First-principles data

According to r²SCAN, Ba₄Cd₄Ge₁₉ (space group I4̄3m) has a mass density of 5.95 g/cm^3, a ΔE vs. competing phases of 70 meV atom⁻¹ and a cohesive energy Ec of 3.42 eV/atom.